Crystal  Space group  System  Theory  Result
Rb2MoOCl5  I4mm  -  DFT (PBEsol)  cell volume per atom 26.6 Å³ per atom
Ti₁₀TaNb  C2/m  (001) plane strained biaxially by +3.6%  HSE12s  computed bandgap 0.00 eV
ZnHF  Pmn2₁  in the MgHF lattice  DFT (PBEsol)  electron effective mass m* 0.31 m_e
calcium hexafluorosilicate  R3̄  +2% uniaxial deformation along [0001]  DFT (PBEsol)  median energy of optical transitions 16.41 eV; uniaxial normal stress (compression negative) 0.706 GPa
FeCo₈  I4/mmm  -  DFT (PBEsol)  electronic DOS in a window of about ±0.2 eV centered on the Fermi energy 1.044 states/eV per atom; spin polarization near EF -68.83 %; Hill shear modulus 109.8 GPa; VRH Young's modulus 285.7 GPa; C11 414.1 GPa; C12 106.9 GPa
Ca₂CuInO₃S  P4/nmm  -  DFT (PBEsol)  formation energy per atom -1.84 eV per atom
Ni₄Ag₅  I4/mmm  -  mTASK  electronic DOS in a window of about ±0.2 eV centered on the Fermi energy 0.524 states/eV per atom; spin polarization near EF -52.17 %; maximum local spin moment 0.723 μ_B
Ru₃CoNiAl₅  P4mm  12 GPa  DFT (r2SCAN)  lattice parameter a 2.900 angstrom; cell parameter along the c axis 14.25 angstrom; ρ_calc 7.700 g/cm3; nearest-neighbor distance averaged over all atoms 2.485 angstrom; shortest bond length from Ru to its first coordination sphere 2.485 angstrom; longest Ru bond length in the first coordination shell 2.994 angstrom
Sc2HfIn  P4/mmm  -  hybrid DFT (HSE06)  cell volume per atom 23.0 Å³ per atom
Pb₇STe₆  R3̄m  2 GPa  MS0  computed bandgap 0.61 eV
Mg₄In₄Ge  Cm  -  DFT (r2SCAN)  ρ_calc 5.097 g/cm3; nearest-neighbor distance averaged over all atoms 2.963 angstrom; lattice parameter a 13.62 angstrom; unit cell dimension b 4.256 angstrom; cell parameter along the c axis 9.458 angstrom; β (conventional cell) 131.6 deg
In3PAs2  P-3m1  -  GFN1-xTB (tight binding)  C44 91.74 GPa; VRH Poisson's ratio 0.346; longitudinal acoustic velocity (polycrystalline average) 4.277 km s⁻¹; transverse sound velocity vt of the polycrystalline aggregate 2.075 km s⁻¹; elastic-constant Debye temperature TD 257.9 K